Computed values

- chalcopyrite cadmium tin diphosphide [I4̄2d, no. 122], sheared by +1.8% between the [110] and [001] axes: r2SCAN meta-GGA directionally averaged hole effective mass (harmonic mean) 0.154 m₀, E_strained − E_unstrained 1.123 meV/atom, shear stress σs 0.782 GPa
- ScTa6Nb2 [P-3m1], +2% uniaxial strain along [11-20]: r2SCAN meta-GGA unit cell dimension a 4.690 Å, c lattice constant 8.693 Å, density 13.01 g/cm³, mean nearest-neighbour (NN) spacing 2.795 Å, minimum first-shell distance around Nb 2.737 Å, longest Nb bond length in the first coordination shell 2.943 Å
- TiMnIrSn [F-43m]: HSE06 hybrid DFT atomic volume 14.8 Å³ per atom
- monoclinic Al2 Fe6 N1 P1 [C2/m, no. 12]: DFT (PBEsol) atomic volume 11.1 Å³ per atom
- monoclinic C₃H₉ClSi [P2₁/m, no. 11], under 4 GPa: TM average electron effective mass 1.13 m₀
- tetragonal lithium aluminum diselenide [I4̄2d, no. 122], uniaxial strain ∥ [100]: -0.8%: HSE06 hybrid DFT average electron effective mass 0.39 m₀
- tetragonal Ga2 Ti3 [P4/mbm, no. 127]: PET-OMAD-S (machine-learned potential) (remark: without LO-TO splitting) highest-frequency Γ mode without LO–TO splitting 329 1/cm
- rhombohedral Cd1 Pb4 S2 Se3 [R3̄m, no. 166]: DFT (PBEsol) θD from the mean sound velocity 202.3 K